Computed values

DFT-PBEsol predicts that InGa4P3NSb [#8] has an enthalpy of mixing ΔH_mix from the Cm end members InGa4P4Sb and InGa4N4Sb of 25.43 meV/atom.
DFT-PBEsol gives InGa4PN3Sb [#8] an enthalpy of mixing ΔH_mix from the Cm end members InGa4P4Sb and InGa4N4Sb of 64.96 meV/atom.